DFT results

r²SCAN on r²SCAN+rVV10 geometries predicts that a surface Co atom (bonded to 9 Co, and to Cl of the adsorbate; 0.1 Å above the adsorbate-free surface's top heavy atom; one of 6 alike) beside intact adsorbed MoCl5 on clean Co(0001) (surface coverage 1.19 nm⁻²) (remark: at best metastable, as a reacted form is lower) has a Bader charge of Co (ground state) of 0.10 e, a Bader charge of Co (with the core hole, counting its charge) of -0.01 e, a local spin moment of Co (ground state) of 1.88 μB, a local spin moment of Co (with the core hole) of 0.52 μB and a range of the initial-state Co 2p3/2 shifts over the like atoms (highest less lowest) of 0.07 eV.